According to r²SCAN+rVV10, tetrakis(dimethylamido)hafnium adsorbed on a full inhibitor layer of 3-hexyne (bound by hexyne → C6H9* + ½ H2; 2.8 per nm²), less one molecule per cell, on clean (100) surface of TiN (supercell area of 1.78 nm²) (remark: its electronic state is in doubt) has a closest H···Ti contact, H of the molecule to Ti of the surface of 2.32 Å, a h(Hf) of the precursor above the uppermost heavy atom of the unperturbed layer of 1.3 Å and a net Bader charge of the adsorbed molecule of 0.01 e.